Calculated properties

r2SCAN meta-GGA gives a (010)-oriented orthorhombic TiCoAl4 surface (No. 38) (5.9 Å film) an average nearest-neighbor distance of 2.522 Å, a film thickness (nucleus to nucleus) of 4.354 Å and a shortest interatomic distance d_min of 2.361 Å.
DFT-LDA gives Pb_Sn in stannite-type Cu2HgSnTe4 (1 in 4) (remark: doubtful: it includes the strain energy of another functional's geometry) a substitution energy of 0.40 eV.
DFT (PBEsol) gives Fe6Co (I4/mmm) a magnetization M of 2.21 μB per atom.
r2SCAN+SOC predicts that a (11-20)-oriented rhombohedral BaMgPdAl surface (No. 160) (11.2 Å film) has a γ_surf of 0.74 J m⁻².